Calculated properties

Calculations on Hg substituting for Al (11-fold site) in delta-Al₃Ni₂ (on 1 of 18 sublattice sites) with DFT-r2SCAN yield a DOS within ~0.4 eV of E_F of 0.293 states/eV per atom. With r2SCAN+rVV10, we obtain for Ti₅Ni₇ [P3̄m1] a DOS within ~0.4 eV of E_F of 1.175 states/eV per atom. Calculations on Sc₃Ru₂Au [P4/mmm] with r2SCAN+SOC yield a DOS within ~0.4 eV of E_F of 0.390 states/eV per atom. Calculations on a neutral missing Ru atom (site 2 of 2) in Ru₃CoRh₂Al₆ [Cmmm] (36-atom simulation cell) with DFT-r2SCAN yield a DOS within ~0.4 eV of E_F of 0.417 states/eV per atom. With rev-vdW-DF2, we obtain for As substituting for Ge (site 2 of 3) in Y2CuNi3Ge4 [P-4m2] (1 in 12) a DOS within ~0.4 eV of E_F of 0.470 states/eV per atom. With DFT-r2SCAN, we obtain for neutral O in an interstitial position in Mo₆MnTe₆ [C2/m] (26-atom simulation cell) (remark: not the ground state) a DOS within ~0.4 eV of E_F of 0.168 states/eV per atom, a DOS spin polarization near E_F of -19.46 %, a net spin magnetic moment per cell of 9.715 μB and a largest atomic spin magnetic moment of 4.385 μB. Calculations on a neutral missing Zr atom (site 1 of 3) in Zr₅N₂ [P1̄] (28-atom simulation cell) with DFT-HSE06 yield a DOS within ~0.4 eV of E_F of 0.551 states/eV per atom. With vdW-DF, we obtain for Ba2CuAuAs2 [C2/m] a DOS within ~0.4 eV of E_F of 0.138 states/eV per atom. Calculations on Mo substituting for W in WAlO₄ [Cmmm] (on 1 of 4 sublattice sites) with N12 (remark: doubtful: the cell's symmetry or starting geometry may have kept it from a lower structure) yield a DOS within ~0.4 eV of E_F of 0.221 states/eV per atom. Calculations on Y substituting for U in LiUN₂ [I4₁/amd] (25% Y doping) with DFT-r2SCAN yield a DOS within ~0.4 eV of E_F of 0.276 states/eV per atom, a DOS spin polarization near E_F of 32.09 %, a net spin magnetic moment per cell of 1 μB and a largest atomic spin magnetic moment of 0.817 μB. With MS-B86bl, we obtain for TaWSe₄ [Pmma] a DOS within ~0.4 eV of E_F of 0.459 states/eV per atom. Calculations on In substituting for Hf in HfSn₃S₇Te [P3m1] (on 1 of 4 sublattice sites) with HSE06+D3(BJ) yield a DOS within ~0.4 eV of E_F of 0.119 states/eV per atom. Calculations on CoNiB2 [C2/m] with HSEsol+SOC yield a DOS within ~0.4 eV of E_F of 0.256 states/eV per atom. Calculations on a neutral missing Zr atom (next to 4 C and 2 N) in ZrNbCN [Pmm2] (32-atom simulation cell) with DFT-r2SCAN yield a DOS within ~0.4 eV of E_F of 0.292 states/eV per atom. With DFT-r2SCAN, we obtain for a neutral missing Hf atom in HfTiGe [P4/nmm] (24-atom simulation cell) a DOS within ~0.4 eV of E_F of 0.828 states/eV per atom. Calculations on ordered Zr₀.₅Ti₀.₅Se₂ [P2/m] with optB88-vdW yield a DOS within ~0.4 eV of E_F of 0.292 states/eV per atom. Calculations on Sc2Ir3Ga [P-3m1] with DFT-r2SCAN yield a DOS within ~0.4 eV of E_F of 0.184 states/eV per atom. With DFT-r2SCAN, we obtain for a neutral Pd-on-Mg antisite in Mg2PdBi [P4/mmm] (32-atom cell) a DOS within ~0.4 eV of E_F of 0.323 states/eV per atom. With DFT-r2SCAN, we obtain for Mn substituting for Ta in TaPd [P4/nmm] (on 1 of 16 sublattice sites) a DOS within ~0.4 eV of E_F of 0.479 states/eV per atom, a DOS spin polarization near E_F of 6.18 %, a net spin magnetic moment per cell of 4.628 μB and a largest atomic spin magnetic moment of 4.097 μB. With vdW-DF-C09, we obtain for LaCuIrGe₂ [I4̄m2] a DOS within ~0.4 eV of E_F of 0.644 states/eV per atom. Calculations on Bi substituting for Al (site 3 of 3) in WAl5 [P6322] (1 in 30) with HISS yield a DOS within ~0.4 eV of E_F of 0.178 states/eV per atom. Calculations on Ge substituting for Al in Sc₂AlSi₂ [P4/mbm] (on 1 of 6 sublattice sites) with DFT-PBEsol yield a DOS within ~0.4 eV of E_F of 0.429 states/eV per atom. Calculations on As substituting for Ti in Ti₂C [Fd3̄m] (on 1 of 32 sublattice sites) with DFT-r2SCAN yield a DOS within ~0.4 eV of E_F of 0.553 states/eV per atom. Calculations on MoGeSi [Fmm2] with DFT-r2SCAN yield a DOS within ~0.4 eV of E_F of 0.135 states/eV per atom. Calculations on a neutral In-on-Ti antisite (13-fold site) in Ti9In3O2 [P-3m1] (28-atom cell) with DFT-r2SCAN yield a DOS within ~0.4 eV of E_F of 0.899 states/eV per atom. With optB88-vdW, we obtain for P substituting for S (site 3 of 4) in NbWS₂Se₂ [Cm] (on 1 of 8 sublattice sites) a DOS within ~0.4 eV of E_F of 0.472 states/eV per atom. Calculations on Nb6SnPb [Pm-3] with r2SCAN+rVV10 yield a DOS within ~0.4 eV of E_F of 1.102 states/eV per atom. Calculations on Pt₉CuSn₂ [P4/mmm] with DFT-r2SCAN yield a DOS within ~0.4 eV of E_F of 0.721 states/eV per atom. With DFT-r2SCAN, we obtain for Zr substituting for Hf in HfSb₂ [P4/nmm] (on 1 of 8 sublattice sites) a DOS within ~0.4 eV of E_F of 0.326 states/eV per atom. With DFT (LDA), we obtain for neutral H in an interstitial position in Cs₂RuCl₂Br₄ [I4/mmm] (36-atom simulation cell) a DOS within ~0.4 eV of E_F of 0.502 states/eV per atom, a DOS spin polarization near E_F of -67.79 %, a net spin magnetic moment per cell of 7.066 μB and a largest atomic spin magnetic moment of 1.308 μB. With DFT-HSE06, we obtain for Mo substituting for vanadium in VRuGa [I4mm] (on 1 of 9 sublattice sites) a DOS within ~0.4 eV of E_F of 0.363 states/eV per atom. With DFT-HSE06, we obtain for Co substituting for Ge in hexagonal Mn₃Ge (on 1 of 6 sublattice sites) a DOS within ~0.4 eV of E_F of 0.415 states/eV per atom, a DOS spin polarization near E_F of -33.12 % and a largest atomic spin magnetic moment of 3.859 μB.